First-principles data

Formula & Space group & Case & Theory & Remark & Result \\
\hline
VGeSb & - & (100)-oriented film, about 7 Å thick (on the ordered crystal's own axes), with Ti for the outermost V & PBEsol+DMFT & - & maximum PM-phase persistent d-shell moment 0.359 μ_B; highest instantaneous on-site magnetic moment of the d electrons 1.925 μ_B; ratio of the quasiparticle effective mass to the band mass 1.260 \\
Ni₄AuGa₃ & P4/mmm, no. 123 & neutral vacancy on the gallium sublattice (VGa) (site 3 of 3), 32-atom cell, from the pure elements & HSE06 hybrid DFT & doubtful: it includes the strain energy of another functional's geometry & defect formation enthalpy ΔHf 1.78 eV \\
TaNb₂W₂Mo & Amm2, no. 38 & - & GGA-PBEsol & - & near-Fermi-level density of states (DOS, window half-width ≈ 0.2 eV) 0.608 states/eV per atom; modulus of rigidity (Hill average) 87.17 GPa; Young's modulus (Voigt–Reuss–Hill average) 234.0 GPa; νH 0.342; vL (polycrystal) 5.092 km s⁻¹; polycrystalline transverse sound velocity 2.495 km s⁻¹ \\
CsAgCdTe₂ & I4̄m2, no. 119 & substitutional aluminum impurity at the cadmium site (AlCd), 1 in 5 & MACE-MPA-0 (machine-learned potential) & - & substitution energy E_sub 0.29 eV \\
CuInW₂O₈ & P2, no. 3 & neutral tungsten interstitial (Wᵢ), 24-atom cell, from the pure elements & WC & doubtful: it includes the strain energy of another functional's geometry & defect formation enthalpy ΔHf 2.97 eV \\
Zr₅SeS₃ & Cm, no. 8 & - & GGA-PBEsol & - & near-Fermi-level density of states (DOS, window half-width ≈ 0.4 eV) 0.655 states/eV per atom; formation energy referenced to the I4/m phases of Zr₅Se₄ and Zr₅S₄ 1.327 meV per atom \\
Ag₃Te₂ & P4̄2₁m, no. 113 & - & BLYP & - & near-Fermi-level density of states (DOS, window half-width ≈ 0.2 eV) 0.798 states/eV per atom \\
SrSnS₂ & P2₁/m, no. 11 & (0 1 0) surface plane, 6.2 Å film & HSE12s & - & calculated energy gap 1.05 eV \\
TiCrAlC & P-6m2 & - & DFT-LDA & doubtful: it includes the strain energy of another functional's geometry & ΔEf -0.49 eV per atom \\
tetragonal tungsten trioxide & P4/ncc, no. 130 & substitutional nickel impurity at the tungsten site (NiW), 25% Ni & r²SCAN+rVV10 & - & net spin magnetisation per cell 2 μ_B; largest local spin magnetic moment μ_spin 0.958 μ_B \\
BaMgAu & P6̄2m, no. 189 & - & r2SCAN meta-GGA & - & length of lattice vector a 8.313 Å; c 4.435 Å; density ρ 6.731 g/cm3; ⟨dNN⟩ 3.127 Å; Au–neighbour distance averaged over the 6 closest atoms 3.179 Å \\
Y₆FeSn₂ & P6̄2m, no. 189 & (101̄0) surface plane, 20.9 Å film & PET-OMat-S (machine-learned potential) & - & surface energy γ 0.92 J/m2 \\